bare Cu(100) slab, Mg atom (in C5H5Mg; bonded to 5 C, and to 4 Cu of the surface) of reacted MgCp2 (split into C5H5Mg (on Cu) and C5H5 (on Cu)), coverage 0.99 per nm²
functional: r2SCAN+rVV10
remark: other products may be lower
shortest bond length Mg-C: 2.34 Å
longest bond length Mg-C: 2.35 Å
shortest bond length Mg-Cu (to the surface): 2.69 Å
longest bond length Mg-Cu (to the surface): 2.79 Å
height above the adsorbate-free surface's top heavy atom: 2.1 Å